PBEsol predicts that the (11-20) surface of Zr4GaPN2 (P-6m2) (8.3 Å film) has a computed E$_{gap}$ of 0.00 eV.

HSE06 predicts that the (010) surface of CaPtGa2 (Cmcm) (10.1 Å film) has a computed E$_{gap}$ of 0.00 eV.